DFT results

[r2SCAN+rVV10] bare α-Al2O3(0001), top Al atom (originally bonded to 3 O) carrying 3 acnac (the surface has 3 H on its O atoms; acnac = 4-iminopent-2-en-2-olate), 1.37 nm² cell (remark: a state may be metastable; crowded by its periodic images): Bader charge of the Al atom = 2.60 e, total Bader charge of the ligands = -2.64 e, outward displacement of the Al atom = 1.28 Å, length of the Al atom's shortest bond to the surface = 1.93 Å, number of the Al atom's remaining bonds to the surface = 3
[LAK on r2SCAN geometries] amorphous InGaZnO4 (cooled at 3 K/ps), O atom (bonded to 2 In and 2 Ga; to 1 In, 2 Ga and 1 Zn without the defect; 2.46 Å from the defect) at interstitial H (charge -1; as H on metal; nearest metals Zn at 1.7 Å, Ga at 1.8 Å, Ga at 3.0 Å, Zn at 3.3 Å and Ga at 3.3 Å) (remark: such values missed their lab check; a learned potential made the glass; usually not the lowest form at this charge; includes a lasting rearrangement of the glass; the sign means little, as η is near 1): quadrupole coupling C_Q of ¹⁷O = -3.54 MHz
[RPBE//rev-vdW-DF2] the reaction RuO4* → RuO3* + O* on Ru(0001) precovered with 7.9 CO per nm², 1.02 nm² cell (remark: the top lies below the separated reactants or products): reverse activation barrier from the separately adsorbed products = 0.77 eV, energy of the transition state relative to the gas-phase reactant = -0.42 eV
[rev-vdW-DF2] C2H6* on γ-TiAl(110) with Al termination (remark: this method missed its lab check on binding energies): harmonic free energy of adsorption at 10 Pa (200 °C) = 0.75 eV, harmonic free energy of adsorption at 10 Pa (300 °C) = 0.93 eV, harmonic free energy of adsorption at 10 Pa (400 °C) = 1.11 eV
[r2SCAN+rVV10] tetragonal (P42/nmc) ZrO2:Fe with Fe at a cation-site fraction of 12.5% and compensating V_O at an O-site fraction of 3.12%, 0 GPa, Zr28Fe4O62 quasirandom supercell, single configuration (remark: this method missed its lab check; the tetragonal cell is distorted, and is tetragonal only on average): energy relative to the polar Pca21 phase = -27.9 meV per formula unit
[ωB97M-V//ωB97X-D3(BJ)] the gas-phase dissociative ionization e⁻ + HfCl(OEt) → Hf(OEt)⁺ + Cl + 2 e⁻ (remark: not checked against measurements; the spin-orbit correction may lower a closed shell slightly too much): thermochemical threshold energy at 0 K = 11.27 eV
[r2SCAN with HSE06 band edges] hexagonal germanium dioxide, As substitutional on Ge (As_Ge), using elemental reference phases for the atomic chemical potentials (remark: not checked against measurements): formation energy with Fermi level in mid gap = 1.31 eV, most stable charge with Fermi level in mid gap = 1 e
[HSE06-D3(BJ)//r2SCAN+rVV10] Si(001)-(2×1) with all other surface sites capped by H, reaction Ge2H6(g) → GeH3* + GeH3* (dissociative adsorption; GeH3 goes to the Si atom and GeH3 to the P atom) at the two atoms of one dimer (bare Si and bare P), slab model with a 2.36 nm² lateral cell (remark: not checked against measurements): adsorption energy before reaction (negative if bound) = -0.63 eV
[r2SCAN] an O vacancy near the interface of amorphous La2O3 on amorphous HfO2, 0.5 Å into the amorphous La2O3 from interface 1, total charge +1, reaction: H in the O vacancy → the vacancy + H on a nearby anion (remark: one path at one site in one model; may include a change elsewhere in the stack; a lower spin state wasn't relaxed; only H's modes are counted, with one too many at the saddle; not checked against measurements): zero-point correction to the forward barrier (with hydrogen) = 0.007 eV, zero-point correction to the forward barrier (with deuterium) = 0.005 eV, zero-point correction to the reverse barrier (with hydrogen) = -0.124 eV, zero-point correction to the reverse barrier (with deuterium) = -0.087 eV, zero-point correction to the reaction energy (with hydrogen) = 0.131 eV, zero-point correction to the reaction energy (with deuterium) = 0.093 eV
[transition-state theory with Eckart tunneling on ωB97M-V//ωB97X-D3(BJ)] vapor-phase ligand metathesis of SiBr4 with BH3 giving SiHBr3 and BH2Br (remark: not checked against measurements): log10 of the reaction probability per collision (100 °C, high-pressure limit) = -12.5, log10 of the reaction probability per collision (200 °C, high-pressure limit) = -10.6, log10 of the reaction probability per collision (300 °C, high-pressure limit) = -9.4, log10 of the reaction probability per collision (400 °C, high-pressure limit) = -8.6
[ωB97M-V//ωB97X-D3(BJ)] gas-phase ion-pair dissociation e⁻ + CF3CHF → CF3CF⁺ + H⁻ + e⁻, parent molecule: 1,2,2,2-tetrafluoroethyl radical (remark: not checked against measurements): thermochemical threshold energy at 0 K = 13.66 eV
[r2SCAN+rVV10] m-phase Hf0.5Zr0.5O2 (P21/c) containing lanthanum at 6.25% and tantalum at 6.25% of all cations, 0 GPa, Hf14Zr14La2Ta2O64 quasirandom supercell, single configuration (remark: not checked against measurements): mean optical permittivity = 4.79
[r2SCAN+rVV10] polar o-phase (Pca21) HfO2 (111) film with 3 layers of metal ions and vacuum on both sides, polar direction c, O → 2 F exchanges at a density of 4 per 45 Å² per surface, face signs follow the as-cut polarization (remark: not checked against measurements; the film left that phase as it relaxed, and what it became depends on the search): mean bond length in cation layer 1 (counted from the polarization's positive face) = 2.093 Å, mean bond length in cation layer 2 (counted from the polarization's positive face) = 2.119 Å, mean bond length in cation layer 3 (counted from the polarization's positive face) = 2.076 Å
[scalar-relativistic r2SCAN] free pair of neutral xenon and rhenium atoms, for the lowest-energy unrestricted determinant found: expectation value of S² (0.9 Å apart) = 0.76, expectation value of S² (1 Å apart) = 0.76, expectation value of S² (1.1 Å apart) = 0.76, expectation value of S² (1.2 Å apart) = 3.76, expectation value of S² (1.3 Å apart) = 3.76, expectation value of S² (1.4 Å apart) = 3.76
[r2SCAN+rVV10] m-ZrO2 (-101) slab in vacuum (P21/c, 8 cation layers), 3 H2O adsorbed on each surface per 35 Å² cell (remark: the same calculation in HSE06 missed its lab check; sensitive to the arrangement of H; the k-mesh can miss a band edge): ionisation energy (from the bulk band edge, mean of both faces) = 6.40 eV
[DD-RSH-CAM] α-arsenic telluride, Si substitutional on As (Si_As), 4i Wyckoff site, 6 Te neighbours, mean distance 2.87 Å (remark: spin-orbit coupling matters here, and is left out; a charge may not be stable; this method missed its lab check): transition level above valence band (+1/0) = 0.31 eV, transition level below conduction band (+1/0) = 0.29 eV, transition level above valence band (0/-1) = 0.36 eV, transition level below conduction band (0/-1) = 0.24 eV